Simulation summary

formula, space group, case, method, remark, result
H-terminated Si(001)-(2×1) except at the reaction site, -, "reaction SiH2* → Si* + H2(g) (elimination from an adsorbed fragment; the group's H leaves with one of its own H atoms) bridging neighbouring atoms of two dimers in one row (Si and Si), surface supercell of 2.36 nm²", ωB97M-V//r2SCAN+rVV10, not checked against measurements, activation energy E_a 2.08 eV; reverse activation barrier measured from the adsorbed final state 0.65 eV
amorphous Ga2O3, -, "Ga atom (bonded to 5 O at 1.86 to 2.04 Å), defect-free, quenched sample 4", HSE06 on r2SCAN geometries, such values missed their lab check; a learned potential made the glass, ⁷¹Ga quadrupole coupling constant (C_Q) -17.5 MHz
the gas-phase silylation RuCl4 + Si2H6 → Ru(SiH3)Cl3 + SiH3Cl, -, -, ωB97X-D3(BJ), -, length of the new silicon–chlorine bond in the second reaction product 2.05 Å; MBO of the newly formed Si–Cl bond in product 2 1.13; Hirshfeld (stockholder) charge on the second product's Si atom 0.34 e
"hydroxylated monoclinic ZrO2(-111), with 4.5 bridging OH per nm²", -, "reaction [C2H5O]* + Hf(NMe2)4 → NMe2* + [C2H5O]Hf(NMe2)3 (Hf(NMe2)4 = tetrakis(dimethylamido)hafnium) at a full inhibitor layer of ethanol (bound by EtOH + OH* → C2H5O* + H2O; 4.5 per nm²), 1.33 nm² cell, gas at 10 Pa", transition-state theory on ωB97M-V//r2SCAN+rVV10, "not checked against measurements; from a constrained structure, not a true saddle; other bonds change too; with estimated vibrations", "log10 k_r (reverse reaction, k_r in s⁻¹) at 250 °C 8.5"
bare W(110), -, "reaction Hf(MeCp)2Me(OMe) → C14H19HfO* + H* (by C-H scission; Hf(MeCp)2Me(OMe) = methoxo(methyl)bis(methylcyclopentadienyl)hafnium) at a full inhibitor layer of ethanol (bound by EtOH → C2H5O* + ½ H2; 6.7 per nm²), 1.48 nm² cell, gas at 10 Pa", transition-state theory on optB88-vdW//r2SCAN+rVV10, "not checked against measurements; a product has no bond to the surface, and might desorb; an unconfirmed saddle; its electronic state is in doubt; the inhibitors move aside, over an unknown barrier; with estimated vibrations", "log10 k_r (reverse reaction, k_r in s⁻¹) at 250 °C -1.1"
amorphous SiO₂ surface carrying 4.1 × 10¹⁴ OH/cm², -, "band of the antisymmetric Si-O stretch of O bonded to two Si (the higher in wavenumber of 2 such; one mode per cell) at the reacting site after the step O-H* + O-SiMe2(NMe2)* → (O)2SiMe2* + HNMe2 (earlier: SiMe2(NMe2)2 binds at O-H and loses NMe2 as HNMe2), simulation cell of 1.5 nm²", r2SCAN+rVV10, "one small patch, and a learned potential made the glass; the product may have lower forms", "mean length of the bonds involved in the stretch 1.633 Å; k_∥ (Cartesian, interatomic, along the bond) 24.4 eV/Å²; contrib. of named motion to band 62 %"
hexagonal aluminium nitride (AlN), "P6₃mc, #186", "hexagonal wurtzite, hydrostatic pressure held at 8 GPa, stretched along [2-1-10], other stresses kept at their hydrostatic values, stress and strain zeroed after pressurization", PBEsol, not checked against measurements, tensile σ_ideal (first true-stress peak) 26.4 GPa; engineering tensile strain at peak stress 12.5 %
Ru, P63/mmc, "triangular 10-atom Ru islands on the (0001) surface, unreconstructed, one layer high on the crystal's own sites, 6×6 cell, one bounded by A steps (square microfacets) and one by B steps (triangular microfacets)", RPBE on rescaled PBEsol geometries, not checked against measurements; includes the corners and the periodic images, "E(A-step island) − E(B-step island) 1215 meV; excess energy of the island bounded by A steps over that bounded by B steps, per atomic spacing of total edge length 90.6 meV"
gaseous Ir(Me-amd)(CO)2, -, "name: dicarbonyl(N,N'-dimethylacetamidinato)iridium", ωB97M-V//ωB97X-D3(BJ), not checked against measurements, vertical IP 7.55 eV; IE_ad 7.26 eV; EA_ad 0.05 eV; E(neutral) − E(anion) at the anion's equilibrium geometry 0.81 eV
zinc monoxide (ZnO), -, "sodium atom occupying a zinc lattice site next to a silicon atom occupying a zinc lattice site, in the q = +1 charge state", r2SCAN, -, mean QTAIM charge q(Zn) of 2 atoms 3.6 Å from the centre of the defect 1.27 e; mean QTAIM charge q(Zn) of 5 atoms 4.3 Å from the centre of the defect 1.28 e
oxidative addition reaction IrCl(CO)₃ + HCl → IrHCl₂(CO)₃ in the gas phase, -, -, r2SCAN-D4//ωB97X-D3(BJ), the same calculation in ωB97M-V missed its lab check on transition metals' reaction enthalpies; the path may end in a higher isomer of the product, reaction enthalpy ΔH_r (298 K) -24.4 kJ mol⁻¹
gas-phase reaction Hf(MeCp)Et3 → Hf(MeCp)HEt2 + C2H4, -, -, PBE0-D3(BJ)//ωB97M-V, not checked against measurements; the saddle lies below the separated products, one-step activation enthalpy at 298 K 113.5 kJ mol⁻¹
low-density amorphous structure of InGaZnO₄ at 5.53 grams per cubic centimetre, -, "O atom (bonded to 1 In, 1 Ga and 1 Zn; 3.76 Å from the defect) at interstitial H (charge +1; as a hydroxyl; nearest metals Ga at 2.4 Å, In at 2.7 Å, Ga at 2.8 Å, Zn at 2.9 Å and Ga at 2.9 Å)", r2SCAN, such values missed their lab check; a learned potential made the glass, ¹⁷O quadrupolar coupling constant C_Q 4.50 MHz; EFG asymmetry parameter η 0.08
rutile TiO2 with 1 Al for Ti and 1 F for O in 16 formula units, -, "lowest arrangement found, stress-free, space group Cm, the ideal rutile cell's axes a ≤ b", PBEsol, the same calculation in PBEsol on the r2SCAN+rVV10 structure missed its lab check, electronic dielectric constant along a 6.73; bb component of the electronic dielectric tensor 6.73; clamped-ion dielectric constant in the c direction 8.14
"H₂O on Si-precovered (16.1 nm⁻²), Si-terminated CoSi₂(111)", -, A = 1.12 nm², optB88-vdW//rev-vdW-DF2, the same calculation in rev-vdW-DF2 missed its lab check on clean surfaces; it binds differently on the clean surface, ΔE_ads relative to the clean surface (positive = weaker adsorption) 0.13 eV
amorphous InGaZnO_x (In/Ga/Zn molar ratio 3/1/1), -, "In atom (bonded to 5 O; 3.93 Å from the defect) at an O vacancy (charge +2; the missing O was bonded to 3 In; nearest metals In at 2.2 Å, In at 2.2 Å, In at 2.7 Å, In at 3.4 Å and In at 3.6 Å)", r2SCAN, "not checked against measurements; a learned potential made the glass; includes a lasting rearrangement of the glass; without the cell's charged background, about 0.2 eV higher per unit of positive charge; with the core hole its sign may differ", "initial-state In 1s binding energy relative to the average for indium in the defect-free film 0.43 eV; initial-state contribution to the In 1s binding energy shift, referenced to the same atom with no defect present 0.23 eV"
Au adatom on freestanding monolayer 2H-WS₂ under 4% biaxial tensile strain, -, -, r2SCAN+rVV10, not checked against measurements, "defect formation energy in the neutral charge state, with the Au chemical potential set by fcc Au 2.84 eV"
alpha-AlF₃ (01-12) slab with one surplus AlF₃ formula unit on the surface, -, "ligand transfer F* + HBr → Br* + HF, which hands Br to the added Al atom (originally bonded to 5 F), cell area 1.92 nm²", rev-vdW-DF2//r2SCAN+rVV10, not checked against measurements, "E_ads before reaction (negative = bound) -0.83 eV; E_rxn, isolated reactants to isolated products 0.36 eV; energy of the adsorbed product state with respect to the separated reactants 0.16 eV; ΔE_des of the gaseous product 0.20 eV"
the gas-phase dissociation MoCl3(NMe2) → MoCl3 + NMe2, -, -, ωB97M-V//ωB97X-D3(BJ), not checked against measurements, BDE(0 K) 2.76 eV
"initially bare NiSi(010) surface (Pnma, shortest axis b) at an adsorbed Br coverage of 7.1 nm⁻²", -, "reaction 1/2 Br2(g) → Br(surface), cell area 1.13 nm²", r2SCAN+rVV10, "not checked against measurements; a rebuilt layer, which a real surface needn't reach; the starting surface has a lower form", "mean energy change of the reaction on going from zero to this coverage -1.91 eV; coverage-averaged reaction energy, 3.5 nm⁻² → this coverage -1.71 eV"
reaction Al(CH3)(Cp)* → Al(CH3)* + (Cp)* on Al-terminated Al3Ta(110), -, -, harmonic transition-state theory on RPBE//rev-vdW-DF2, the saddle has no imaginary mode on a rigid slab, "log₁₀ of the forward rate constant k_f (s⁻¹) at 200 °C 10.5; log₁₀ of the forward rate constant k_f (s⁻¹) at 300 °C 10.9; log₁₀ of the forward rate constant k_f (s⁻¹) at 400 °C 11.2; log10 of the site-normalized backward rate constant in s⁻¹ at unit coverages, 300 °C 9.0"
reaction 1/2 [NiCl2]2(g) + 3 SiH3CH3(g) → NiSi2(s) + SiCl2(g) + 3 H2(g) + 3 CH4(g), -, -, rev-vdW-DF2, "this method missed its lab check, putting depositions too far uphill", reaction energy without zero-point or thermal corrections -3.26 eV; reaction Gibbs energy at 200 °C with all gaseous species at partial pressures of 1 bar -4.86 eV; reaction Gibbs energy at 300 °C with all gaseous species at partial pressures of 1 bar -5.19 eV; reaction Gibbs energy at 400 °C with all gaseous species at partial pressures of 1 bar -5.52 eV
monoclinic HfO2(001) between Ti3AlC(001) electrodes, -, "Ti atom (bonded to 2 C at 2.02 Å, 1 O at 2.05 Å and 2 Al at 2.83 to 2.91 Å; bonded to the added O; 2.2 Å into the electrode from the electrode's outer plane) at interstitial O (4.1 Å into the electrode from the electrode's outer plane) in a stack", PBEsol ΔSCF on r2SCAN geometries, atoms' shifts narrowly missed their lab check; one small model of the interface; the stack's own moments are left out, "Ti 2p3/2 BE (vs. E_F, calibrated to one measured line) 454.69 eV; Ti 2p BE shift vs. the mean BE inside the defect-free electrode 0.10 eV; initial-state contribution to the Ti 2p core-level shift relative to the mean line position inside the electrode without the defect -0.03 eV; screening term of ΔBE(Ti 2p) vs. avg. BE inside the electrode without the defect 0.13 eV"
the gas-phase reaction Mn(tfac)2 → Mn(tfac) + tfac, -, tfac: trifluoroacetylacetonato, a collision-limit estimate on PBE0-D3(BJ), not checked against measurements, log10 of the upper-bound first-order rate constant (s⁻¹) in the high-pressure limit at 200 °C -28.5; log10 of the upper-bound first-order rate constant (s⁻¹) in the high-pressure limit at 300 °C -19.9; log10 of the upper-bound first-order rate constant (s⁻¹) in the high-pressure limit at 400 °C -13.9
trigonal intermetallic Pd₂Al₃, "P-3m1, #164", "D513 structure, in tension along [0001], other stresses relaxed", r2SCAN, -, lateral strain in the [2-1-10] direction at 15% elongation -3.9 %; lateral strain in the [2-1-10] direction at 17.5% elongation -4.6 %; lateral strain in the [2-1-10] direction at 20% elongation -5.3 %; lateral strain in the [2-1-10] direction at 22.5% elongation -5.9 %
gas-phase dissociative electron attachment e⁻ + SeH(iPr) → Se(iPr)⁻ + H, -, -, CCSD(T)//ωB97X-D3(BJ), not checked against measurements, thermochemical threshold at 0 K 1.33 eV
first intermediate in the aqueous cleavage of the Si-O bond of Si(OSiH3)2(OH)-OSiH3 (a cluster model of SiO2) by water (helped by H2PO4⁻), -, "3 further explicit waters, etchant at 1 mol/L, associative path; at this point: adduct", B3LYP-D4/C-PCM, -, internuclear distance of the scissile Si–O bond to the leaving group 1.676 Å
"otherwise H-covered Si(001)-2×1, with its top two layers of Ge", -, "reaction B2H6(g) → BH3* + BH3(g) (dissociative adsorption) at the two atoms of one dimer (bare Ge and bare Ge), surface supercell of 2.36 nm²", RPBE//r2SCAN+rVV10, not checked against measurements, E_ads before reaction (negative = bound) 0.21 eV; energy of reaction between isolated reactants and isolated products 1.06 eV
gas-phase dissociative electron attachment e⁻ + SiCl2(NEt2) → SiCl(NEt2)⁻ + Cl, -, -, r2SCAN-D4//ωB97X-D3(BJ), not checked against measurements, thermochemical threshold at 0 K 2.60 eV
the gas-phase dissociative electron attachment e⁻ + MoFCl2 → MoFCl⁻ + Cl, -, -, PBE0-D3(BJ)//ωB97X-D3(BJ), not checked against measurements, thermochemical threshold at 0 K 2.14 eV
zincblende Ga₀.₇₅Sc₀.₂₅N with 2.08% B cation substitution, -, "fully relaxed, single Ga₃₅Sc₁₂BN₄₈ SQS", r2SCAN+rVV10, -, effective coordination number around Ga 4.0; average bond length of Ga 1.957 Å; effective coordination number around Sc 4.0; average bond length of Sc 2.069 Å; effective coordination number around B 3.9; average bond length of B 1.649 Å
unsupported (101) nanosheet comprising 8 cationic layers of orthorhombic Pca21-Hf₀.₅Zr₀.₅O₂, -, "polarization along the c axis, alternating Hf/Zr layers, per 37 Å² surface cell: 2 adsorbed H₂O per side, 1 H⁺ moved from the positive to the negative side", r2SCAN+rVV10, not checked against measurements, tensile surface stress along the 5.04 Å in-plane lattice vector (compression negative) 0.35 N/m; tension-positive surface stress at right angles to the cell's 5.04 Å side 1.76 N/m; unsigned shear surface stress along the cell's 5.04 Å side 0.36 N/m